{"formula": "scheelite-type sodium perrhenate", "xc": "r2SCAN", "modulus of rigidity (G) [GPa]": 16, "Young modulus [GPa]": 41}
{"formula": "Ge6Si3P4S12", "sg": "#215", "xc": "r2SCAN", "modulus of rigidity (G) [GPa]": 2, "Young modulus [GPa]": 7}
{"formula": "Pd3S8", "sg": "#148", "xc": "r2SCAN", "modulus of rigidity (G) [GPa]": 21, "Young modulus [GPa]": 58}
{"formula": "beta-lead tellurite", "xc": "r2SCAN", "modulus of rigidity (G) [GPa]": 21, "Young modulus [GPa]": 53}
{"formula": "Cu6Zn7Al4Se8S8", "sg": "#1", "xc": "r2SCAN", "modulus of rigidity (G) [GPa]": 33, "Young modulus [GPa]": 85}
{"formula": "Pd3CuAs8", "sg": "#148", "xc": "r2SCAN+rVV10", "modulus of rigidity (G) [GPa]": 55, "Young modulus [GPa]": 144}
{"formula": "Pd2Sc2O7", "sg": "Fd-3m", "xc": "r2SCAN", "modulus of rigidity (G) [GPa]": 112, "Young modulus [GPa]": 288}
{"formula": "Sc2Zr2GeS8", "sg": "#14", "xc": "r2SCAN", "modulus of rigidity (G) [GPa]": 27, "Young modulus [GPa]": 67}
{"formula": "OsBr3", "sg": "P63/mcm", "xc": "r2SCAN+D3", "modulus of rigidity (G) [GPa]": 10, "Young modulus [GPa]": 26}
{"formula": "GeSb2Te", "sg": "#160", "xc": "r2SCAN+rVV10", "modulus of rigidity (G) [GPa]": 21, "Young modulus [GPa]": 50}
{"formula": "CuScGaO4", "sg": "P2/m", "xc": "r2SCAN", "modulus of rigidity (G) [GPa]": 60, "Young modulus [GPa]": 161}
{"formula": "Dy6Ni16Al7", "sg": "#225", "xc": "r2SCAN", "modulus of rigidity (G) [GPa]": 62, "Young modulus [GPa]": 160}
{"formula": "CaSmHf3N5", "sg": "#186", "xc": "r2SCAN", "modulus of rigidity (G) [GPa]": 134, "Young modulus [GPa]": 329}
{"formula": "ScGa3Al2", "sg": "P4/mmm", "xc": "r2SCAN", "modulus of rigidity (G) [GPa]": 18, "Young modulus [GPa]": 50}
{"formula": "Sr3Ca2As3", "sg": "P63/mcm", "xc": "r2SCAN+rVV10", "modulus of rigidity (G) [GPa]": 28, "Young modulus [GPa]": 69}
{"formula": "Ti4Si6SeS", "sg": "#38", "xc": "r2SCAN", "modulus of rigidity (G) [GPa]": 100, "Young modulus [GPa]": 238}
{"formula": "Al2Nb6O11", "sg": "P-3m1", "xc": "r2SCAN", "modulus of rigidity (G) [GPa]": 101, "Young modulus [GPa]": 263}
{"formula": "BiBO3 (bismuth orthoborate)", "sg": "#19", "xc": "r2SCAN", "modulus of rigidity (G) [GPa]": 29, "Young modulus [GPa]": 75}
{"formula": "HfTiRu2", "sg": "#225", "xc": "r2SCAN", "modulus of rigidity (G) [GPa]": 108, "Young modulus [GPa]": 277}
{"formula": "Pt5SnSi", "sg": "#123", "xc": "r2SCAN", "modulus of rigidity (G) [GPa]": 76, "Young modulus [GPa]": 205}
{"formula": "CsLiZn12Al2", "sg": "#38", "xc": "r2SCAN+rVV10", "modulus of rigidity (G) [GPa]": 14, "Young modulus [GPa]": 39}
{"formula": "LiY8Cu3P4O8", "sg": "#39", "xc": "r2SCAN", "modulus of rigidity (G) [GPa]": 67, "Young modulus [GPa]": 171}
{"formula": "CaTaN2", "sg": "#166", "xc": "r2SCAN", "modulus of rigidity (G) [GPa]": 158, "Young modulus [GPa]": 381}
{"formula": "Pb2Y2Bi4O11", "sg": "#1", "xc": "r2SCAN+U", "modulus of rigidity (G) [GPa]": 22, "Young modulus [GPa]": 58}
{"formula": "Ir19Al16Si26", "sg": "C2", "xc": "r2SCAN", "modulus of rigidity (G) [GPa]": 73, "Young modulus [GPa]": 193}
{"formula": "LaYSeS", "sg": "R3m", "xc": "PBEsol", "modulus of rigidity (G) [GPa]": 45, "Young modulus [GPa]": 116}
{"formula": "Na3LiWO5", "sg": "#2", "xc": "r2SCAN", "modulus of rigidity (G) [GPa]": 47, "Young modulus [GPa]": 114}
{"formula": "ZrTiN2", "sg": "#123", "xc": "r2SCAN", "modulus of rigidity (G) [GPa]": 172, "Young modulus [GPa]": 427}
{"formula": "InSn4Te2", "sg": "#160", "xc": "r2SCAN", "modulus of rigidity (G) [GPa]": 17, "Young modulus [GPa]": 42}
{"formula": "Li2Ca2Sn2Te5", "sg": "#164", "xc": "r2SCAN", "modulus of rigidity (G) [GPa]": 22, "Young modulus [GPa]": 56}
{"formula": "Te3SO12", "sg": "#2", "xc": "r2SCAN+D4", "modulus of rigidity (G) [GPa]": 57, "Young modulus [GPa]": 130}
{"formula": "Pr7BiO8I8", "sg": "#99", "xc": "r2SCAN", "modulus of rigidity (G) [GPa]": 17, "Young modulus [GPa]": 42}